We ran DFT-PBE on the (100) surface of PtNiGe2 [Pmn21] (3.6 Å film) and found that its work function is 4.89 eV.

We ran DFT-r2SCAN on the (100) surface plane of Pd₂SrAs₂ [I4/mmm] (4.4 Å film) (remark: doubtful) and found that its density of states within about 0.2 eV of the Fermi level is 0.399 states/eV per atom.

We ran DFT-PBEsol on SnGeTi₂O₈ [Pmmm] and found that its formation energy is -2.39 eV/atom.

We ran HSEsol on the (101̄0) surface plane of 2H-silicon carbide (10.7 Å film, hydrogen-capped) and found that its electron affinity is 1.94 eV.

We ran PET-OMAD-S (machine-learned potential) on a Si dopant on an As site (Si_As) (next to 2 Al and 2 Ga) in AlGa₂As₃ [P2] (1 in 12) and found that its substitution energy is 1.42 eV.

We ran DFT-PBE on the (100) surface plane of epsilon-InAu₃ (7.2 Å film) and found that its work function is 4.76 eV.

When ReThB₄ [Cmmm] is calculated with DFT-r2SCAN, the density of states within about 0.4 eV of the Fermi level is 0.228 states/eV per atom.

We ran DFT-PBE on the (010) surface of Ba2AlAs [Amm2] (5.1 Å film) and found that its mean distance to the nearest neighbour is 2.951 Å, its distance between the film's outermost nuclei is 3.655 Å and its shortest distance between two atoms is 2.614 Å.

When a N dopant on an O site (N_O) (next to 4 Mg and 2 Zn) in ZnMg₃O₄ [Pm3̄m] (3.12% N) is calculated with DFT-PBE (remark: doubtful: the moment doesn't fit the electron count, so bands are partly filled on this k-mesh), the net spin moment of the cell is 0.631 μB and the largest spin moment on one atom is 0.184 μB.

We ran DFT (LDA) on NbSSe [P-3m1] (remark: doubtful) and found that its density of states within about 0.4 eV of the Fermi level is 0.713 states/eV per atom.

We ran DFT-PBE on CuAu₂Pt₃ [C2/m] and found that its theoretical band gap is 0.00 eV.

When fcc gold is calculated with PW91 (remark: doubtful), the density of states within about 0.4 eV of the Fermi level is 0.259 states/eV per atom.